SbN<sub>2</sub>F<sub>5</sub>(011) in Immm, #71, top layer N, then N, from the bulk band edges; r²SCAN+rVV10; E<sub>vac</sub> − E<sub>VBM</sub>: 10.81 eV
MgTe2O5 in Pbcn, (010) surface, ending in MgO3 over 2 Te, from the bulk band edges; hybrid DFT (HSE06); E<sub>vac</sub> − E<sub>VBM</sub>: 6.52 eV
tetragonal rutile tin dioxide, Mo substituting for Sn; hybrid DFT (HSE06) (remark: further charges may be stable); (2+/+) level relative to the valence band maximum: 1.14 eV; (2+/+) level's depth below the conduction band minimum: 1.70 eV
2H-SnS2 in P-3m1, Sb on Sn's site, in the growth that favours it most; r²SCAN+rVV10 with HSE06 band edges; midgap formation energy: 0.11 eV